{"formula": "NdMnO3", "sg": "Pm-3m", "xc": "MACE-MPA-0 (machine-learned potential)", "remark": "not the ground state", "lowest zone-centre optic mode frequency (negative when imaginary) [cm^-1]": -110.9}
{"formula": "Cd2SSe", "sg": "P-6m2", "case": "+1.2% biaxial strain in the (0001) plane", "xc": "PBEsol+D3(BJ)", "energy relative to the unstrained structure [meV/atom]": 2.232, "⟨σ_∥⟩ (tension positive) [GPa]": 1.414}
{"formula": "HfGe", "sg": "Fm-3m, no. 225", "xc": "GGA-PBEsol", "bulk modulus B [GPa]": 126}
{"formula": "TiGe3O6", "sg": "P4/mmm", "xc": "SevenNet-l3i5 (machine-learned potential)", "average volume per atom [Å^3/atom]": 11.3}
{"formula": "NaLiClBr", "sg": "R3m, no. 160", "case": "uniaxial strain ∥ [0001]: -0.75%", "xc": "GGA-PBE", "lowest zone-centre optic mode frequency (negative when imaginary) [cm^-1]": 80.26, "mean high-frequency relative permittivity": 2.904, "static refractive index n(0) averaged over directions": 1.704, "optical anisotropy Δn (n_e − n_o)": -0.012}
{"formula": "NbAl5", "sg": "P-3m1, no. 164", "xc": "r²SCAN", "bulk modulus B [GPa]": 103}
{"formula": "LuSi2TaO8", "sg": "I-4, no. 82", "case": "biaxial ε_∥ = -1.2%, (001) plane", "xc": "HSE06@PBE", "calculated energy gap [eV]": 5.46}
{"formula": "VTa3P4", "sg": "Pmm2, no. 25", "xc": "GGA-PBEsol", "DOS within ~0.2 eV of E_F [states/eV per atom]": 0.195}
{"formula": "Al4NPSb2", "sg": "R3m, no. 160", "case": "lattice fixed to that of Ga4NPSb2", "xc": "GGA-PBEsol", "DOS within ~0.2 eV of E_F [states/eV per atom]": 0.203}
{"formula": "monoclinic lithium metazirconate", "case": "biaxial ε_∥ = -0.5%, (001) plane", "xc": "RPBE", "m_e* [m_0]": 0.76}
{"formula": "CaZnHf2O6", "sg": "P4/mmm, no. 123", "xc": "MACE-MPA-0 (machine-learned potential)", "formation energy [eV per atom]": -2.78}
{"formula": "strontium iron niobate", "sg": "P4/mmm, no. 123", "case": "ε_biax = +4.5% in the (110) plane, all other strains zero", "xc": "GGA-PBEsol", "net spin moment [μ_B/atom]": 0.43}